DFT results

r2SCAN meta-GGA gives a neutral C vacancy in LaNi2B2C (I4/mmm) (C-rich) a defect formation energy of 0.8 eV.